DFT results

RPBE//r2SCAN+rVV10 gives the reaction HCl(g) → Cl(surface) + 1/2 H2(g) on Cl-covered cubic TaN(100) at a coverage of 7.8 Cl atoms/nm², starting from the clean surface (0.77 nm² cell) (remark: not checked against measurements; r2SCAN+rVV10's magnetism here may be an artefact; the starting surface has a lower form) an average reaction energy from zero to this coverage of -1.17 eV.

HSE06//r2SCAN+rVV10 gives the reaction H(surface) + 1/2 F2(g) → F(surface) + 1/2 H2(g) on 4H-SiC(0001), with one H on each top Si atom, after replacing 12.2 H per nm² by F (0.98 nm² cell) (remark: r2SCAN+rVV10 missed its lab check on metals; a rebuilt layer, which a real surface needn't reach; on the hexagonally stacked one of this polytype's two terraces) an average reaction energy from zero to this coverage of -4.02 eV.

RPBE//r2SCAN+rVV10 gives the reaction Br(g) → Br(surface) on initially bare Mo(110), after adsorbing 1.2 Br per nm² (0.84 nm² cell) (remark: r2SCAN+rVV10 missed its lab check) an average reaction energy from zero to this coverage of -3.45 eV.

(RPA+rSE)@PBEsol//r2SCAN+rVV10 predicts that the reaction O(surface) + 2 HCl(g) → 2 Cl(surface) + H2O(g) on α-Al2O3(0001) (initially bare) after replacement of 0.7 O/nm² with 2 Cl per O (1.37 nm² cell) (remark: not checked against measurements) has an average reaction energy from zero to this coverage of -1.39 eV.

HSE06//r2SCAN+rVV10 predicts that the reaction HCl(g) → HCl(surface, split or whole) on wurtzite ZnO(10-10) (initially clean) at a coverage of 1.5 HCl/nm² (1.34 nm² cell) (remark: not checked against measurements) has an average reaction energy from zero to this coverage of -2.18 eV and a coverage-averaged reaction energy, 0.7 nm⁻² → this coverage of -2.36 eV.

HSE06//r2SCAN+rVV10 predicts that the reaction F(g) → F(surface) on initially clean Si(100)-p(2×2) with buckled dimers after adsorption of 10.2 F atoms per nm² (1.18 nm² cell) (remark: r2SCAN+rVV10 missed its lab check on metals; a rebuilt layer, which a real surface needn't reach) has an average reaction energy from zero to this coverage of -5.31 eV.

HSE06//r2SCAN+rVV10 predicts that the reaction O(surface) + F2(g) → 2 F(surface) + 1/2 O2(g) on initially bare monoclinic HfO2(-111), after replacing 10.7 O per nm² by 2 F each (1.31 nm² cell) (remark: not checked against measurements; a rebuilt layer, which a real surface needn't reach) has an average reaction energy from zero to this coverage of -4.64 eV.

r2SCAN+rVV10 gives the reaction HF(g) → HF(surface, split or whole) on rutile-type TiO2(110) slab with 0.9 HF per nm² adsorbed on its originally bare surface (1.15 nm² cell) (remark: not checked against measurements; sensitive to the slab's thickness) an average reaction energy from zero to this coverage of -1.72 eV.

HSE06//r2SCAN+rVV10 predicts that the reaction H(g) → H(surface) on monolayer MoS2, after adsorbing 11.5 H per nm² (1.40 nm² cell) (remark: not checked against measurements; a rebuilt layer, which a real surface needn't reach) has an average reaction energy from zero to this coverage of -1.39 eV.

rev-vdW-DF2//r2SCAN+rVV10 predicts that the reaction Cl(g) → Cl(surface) on initially bare Cu(100), after adsorbing 11.8 Cl per nm² (1.01 nm² cell) (remark: r2SCAN+rVV10 missed its lab check; a rebuilt layer, which a real surface needn't reach) has an average reaction energy from zero to this coverage of -3.01 eV.

rev-vdW-DF2//r2SCAN+rVV10 predicts that the reaction HCl(g) → Cl(surface) + 1/2 H2(g) on Cl adsorbed on clean Ru(0001), coverage 5.3 nm⁻² (0.76 nm² cell) (remark: r2SCAN+rVV10 missed its lab check) has an average reaction energy from zero to this coverage of -1.72 eV.

RPBE//r2SCAN+rVV10 predicts that the reaction H(g) → H(surface) on H adsorbed on clean Al(111), coverage 10.9 nm⁻² (0.83 nm² cell) (remark: r2SCAN+rVV10 missed its lab check; a rebuilt layer, which a real surface needn't reach) has an average reaction energy from zero to this coverage of -2.08 eV.

RPBE//r2SCAN+rVV10 predicts that the reaction 1/2 H2(g) → H(surface) on H adsorbed on clean Pd(111), coverage 11.4 nm⁻² (0.79 nm² cell) (remark: r2SCAN+rVV10 missed its lab check; r2SCAN+rVV10's magnetism here may be an artefact) has an average reaction energy from zero to this coverage of -0.32 eV and a coverage-averaged reaction energy, 7.6 nm⁻² → this coverage of -0.28 eV.

RPBE//r2SCAN+rVV10 gives the reaction 1/2 H2(g) → H(surface) on initially clean NiAl(110) after adsorption of 26.0 H atoms per nm² (0.92 nm² cell) (remark: r2SCAN+rVV10 missed its lab check; a rebuilt layer, which a real surface needn't reach) an average reaction energy from zero to this coverage of 0.17 eV and a coverage-averaged reaction energy, 17.3 nm⁻² → this coverage of 0.51 eV.

RPBE//r2SCAN+rVV10 predicts that the reaction OH(surface) + HCl(g) → Cl(surface) + H2O(g) on (0001)-oriented GaN with OH (θ = 0.75) and H2O (θ = 0.25) on separate top Ga atoms, after Cl-for-OH substitution at an areal density of 1.0 × 10¹⁴ cm⁻² (1.05 nm² cell) (remark: not checked against measurements; the polar slab has an unscreened field; the starting surface has a lower form) has an average reaction energy from zero to this coverage of -0.48 eV.

RPA@PBEsol//r2SCAN+rVV10 gives the reaction HCl(g) → HCl(surface, split or whole) on β-Si3N4 (10-10) facet taken from the bare state to a loading of 1.5 adsorbed HCl per nm² (1.32 nm² cell) (remark: not checked against measurements; a rebuilt layer, which a real surface needn't reach) an average reaction energy from zero to this coverage of -4.18 eV.